Calculated properties

LDA+U predicts that a manganese-on-lithium substitution (site 1 of 3) in rhombohedral Li$_7$TaO$_6$ (R3, #146) (1/14 substitution) has a cell spin magnetic moment of 4 Bohr magnetons and a largest local magnetic moment (spin contribution) of 4.221 Bohr magnetons.
GGA-PBEsol predicts that a neutral nitrogen self-interstitial in triclinic In$_3$N$_2$P (P1, #1) (simulation box of 24 atoms) (remark: doubtful: the moment doesn't fit the electron count, so bands are partly filled on this k-mesh) has a cell spin magnetic moment of 1.222 Bohr magnetons and a largest local magnetic moment (spin contribution) of 0.255 Bohr magnetons.
vdW-DF2 predicts that a neutral neptunium-on-aluminum antisite defect in cubic NpAl$_3$ (Pm-3m, #221) (simulation box of 32 atoms) (remark: doubtful: the moment doesn't fit the electron count, so bands are partly filled on this k-mesh) has a cell spin magnetic moment of 0.642 Bohr magnetons and a largest local magnetic moment (spin contribution) of 3.629 Bohr magnetons.
LDA+U predicts that a selenium-on-fluorine substitution (site 3 of 3) in tetragonal K$_3$Ni$_2$F$_7$ (I4/mmm, #139) (1/14 substitution) (remark: not the ground state; doubtful: the moment doesn't fit the electron count, so bands are partly filled on this k-mesh) has a cell spin magnetic moment of 8.38 Bohr magnetons and a largest local magnetic moment (spin contribution) of 1.806 Bohr magnetons.
GGA-PBEsol predicts that Re substituting for In in corundum-type In2O3 (R-3c) (1 in 16) (remark: doubtful: the moment doesn't fit the electron count, so bands are partly filled on this k-mesh) has a cell spin magnetic moment of 2.958 Bohr magnetons and a largest local magnetic moment (spin contribution) of 1.587 Bohr magnetons.
LMBJ predicts that In substituting for Ge (site 1 of 2) in SnGe2Si13 (P-42m) (1 in 4) (remark: doubtful) has a cell spin magnetic moment of 0.333 Bohr magnetons and a largest local magnetic moment (spin contribution) of 0.037 Bohr magnetons.
r²SCAN gives a neutral Be interstitial in BeAgVO4 (I-4) (35-atom cell) a cell spin magnetic moment of 2 Bohr magnetons and a largest local magnetic moment (spin contribution) of 0.763 Bohr magnetons.
rVV10 predicts that a boron-on-germanium substitution (site 2 of 3) in monoclinic SnGe$_3$Te$_4$ (Pm, #6) (1/12 substitution) (remark: doubtful: the moment doesn't fit the electron count, so bands are partly filled on this k-mesh) has a cell spin magnetic moment of 0.535 Bohr magnetons and a largest local magnetic moment (spin contribution) of 0.171 Bohr magnetons.